DFT results

In7AlAs8 (R3m), neutral As vacancy (site 8 of 8), 48-atom cell, from the pure elements
functional: DFT (r2SCAN)
formation energy: 3.7 eV

ZnAl2SiAs4 (I-42m)
functional: SevenNet-0+D3(BJ) (machine-learned potential)
ΔEf: -0.3 eV per atom

RaFeTeO6 (P312), neutral interstitial iron (Fe_{i}), 27-atom cell, from the pure elements
functional: r²SCAN+rVV10
remark: doubtful: the reference from which the result counts may be unsound
formation energy: -0.5 eV

intermetallic Ag3Au3In2 (C2)
functional: MACE-MPA-0 (machine-learned potential)
ΔEf: -0.1 eV per atom

La8P3NTe4 (R-3m), neutral La vacancy (next to 3 P and 3 Te), 32-atom cell, from the pure elements
functional: hybrid DFT (HSE06)
remark: doubtful: it includes the strain energy of another functional's geometry
formation energy: 3.9 eV

intermetallic Cu5In (P-62m)
functional: DFT (r2SCAN)
volume: 13 A^3/atom

B20 nickel monosilicide (P2_13), iron substituting for nickel (Fe_{Ni}), 1 in 16
functional: DFT (r2SCAN)
lattice parameter a: 4.454 Å
doped-site bond distance d_avg, averaged over the 7 nearest neighbours: 2.350 Å
relative change in volume per atom: -0.744 %

intermetallic Be6NiZn (R-3m), (11-20) face, 5.5 Å film
functional: DFT (PBEsol)
E_vac − EF: 5.0 eV

GaB2P3 (Imm2), (100) face, 6.7 Å film
functional: hybrid DFT (HSE06)
electron affinity (EA): 4.6 eV

Mn12SiGe3 (Pm-3m)
functional: r²SCAN+rVV10
remark: doubtful: the cells may be in different spin or electronic states, so their differences needn't come from the stated change
electronic density of states near the Fermi level (within about 0.4 eV): 0.603 states/eV per atom
spin polarization ratio near the Fermi energy: 32.88 %
max. atomic spin moment ms: 3.233 Bohr magnetons
ΔE_mix vs. Fm-3m Mn3Ge and Fm-3m Mn3Si: -33.90 meV atom⁻¹

hafnium tantalum molybdenum silicide Hf2TaMoSi2 (Pmc2_1), neutral missing tantalum atom (v_{Ta}), 24-atom cell
functional: MS-B86bl
electronic density of states near the Fermi level (within about 0.4 eV): 0.423 states/eV per atom

WMo2Se3Te3, neutral tellurium-on-selenium antisite (Te_{Se}) (next to 3 Mo) in a sheet, 27-atom cell, from the pure elements
functional: DFT (LDA)
remark: doubtful: it includes the strain energy of another functional's geometry
formation energy: 0.6 eV

strontium mercury oxide SrHgO2 (R-3m), (11-20) face, 11.5 Å film
functional: BLYP
calculated min. direct gap: 2.337 eV

intermetallic MnGaSn, film with its surfaces parallel to the (001) planes, about 12 Å thick
functional: TASK
calculated band gap: 0.0 eV

Pb4S2SeTe (C2/m), (100) face, 14.0 Å film
functional: DFT (PBEsol)
valence band maximum below the vacuum level: 5.4 eV

Y6AlTe2 (P-62m), neutral Y interstitial, 27-atom cell, from the pure elements
functional: hybrid DFT (HSE06)
remark: doubtful: it includes the strain energy of another functional's geometry
formation energy: 2.3 eV

Zr3NbC2N2 (R-3m), (11-20) face, 6.4 Å film
functional: hybrid DFT (HSE06)
E_vac − EF: 3.2 eV

intermetallic NbAg (Pm-3m)
functional: DFT (PBEsol)
ΔH_mix from the Im-3m end members Nb and Ag: 499.2 meV atom⁻¹

barium platinum arsenide BaPt2As2 (I4/mmm)
functional: MACE-MPA-0 (machine-learned potential)
ΔEf: -0.8 eV per atom

In6GaNAs6 (P1)
functional: DFT (PBEsol)
lattice parameter a: 4.158 Å
lattice parameter b: 4.158 Å
c-axis lattice parameter: 23.93 Å

bixbyite gadolinium oxide, ruthenium substituting for gadolinium (Ru_{Gd}) (site 1 of 2), 1 in 16
functional: hybrid DFT (HSE06)
remark: doubtful
calculated largest energy gap near the Fermi level: 2.474 eV
experiment: undoped Gd2O3 (bixbyite, Ia-3): band gap 5.3 eV

NiGaF6 (R-3), (10-10) surface, 7.1 Å film
functional: DFT (r2SCAN)
mean nearest-neighbor separation: 1.784 Å
z_max − z_min of the slab's atomic positions: 8.198 Å
shortest interatomic distance: 1.703 Å

LiBeN (P21/c), (001) surface, 9.4 Å film
functional: N12
γ_surf: 2.5 J/m^2

intermetallic V8MoW3Ni4 (I4/mmm)
functional: PET-OMat-S (machine-learned potential)
maximum phonon frequency at Γ (simulation cell): 317.4 cm^-1

intermetallic LaNi3Zn2 (Cmcm), (110) face, 6.1 Å film
functional: WC
E_vac − EF: 2.9 eV

ZrCuSiP (P4/nmm), neutral missing zirconium atom (v_{Zr}), 32-atom cell
functional: DFT (LDA)
electronic density of states near the Fermi level (within about 0.4 eV): 0.283 states/eV per atom

Pb4Hf3TiO12 (Pm)
functional: GAM
direction-averaged optical dielectric constant: 5.759
zero-frequency electronic refractive index (directional average): 2.400

Ga4TeS3 (Cm)
functional: r²SCAN+D3(BJ)
ΔEf: -0.7 eV per atom

Ga4AlN2P3 (R3m), (11-20) face, 3.6 Å film
functional: optB88-vdW
remark: doubtful: it includes the strain energy of another functional's geometry
γ_surf: 0.6 J/m^2

magnesium silver germanide Mg4Ag3Ge (R-3m), (11-20) face, 9.3 Å film
functional: DFT (PBEsol)
E_vac − EF: 4.0 eV

intermetallic Pt4Cu3Al3 (P3m1), (11-20) face, 8.3 Å film
functional: DFT (r2SCAN)
electronic density of states near the Fermi level (within about 0.2 eV): 0.350 states/eV per atom

TiIr8 (I4/mmm), (110) surface, 17.2 Å film
functional: PET-OMat-S (machine-learned potential)
γ_surf: 2.6 J/m^2